{"formula": "KNaNpCl6", "sg": "Cm", "xc": "GGA-PBEsol", "⟨d_NN⟩ (Np site, 6-fold coordination) [angstrom]": 2.583}